{"compound": "m-HfO2", "system": "Zr_Hf-O_i associate, charge -1, spin 1/2, about C1 symmetry, nucleus: Hf with 7 O at 2.05 to 2.24 Å, 3.18 Å from the atom with the most spin", "method": "DD-PBE0 on HSE06 geometries", "remark": "this charge is never the stable one; the isotropic part lacks core polarization", "Hf-177 isotropic HFCC [MHz]": -10.5, "dipolar ¹⁷⁷Hf hyperfine coupling constant T (A∥ = a_iso + 2T) [MHz]": -0.38}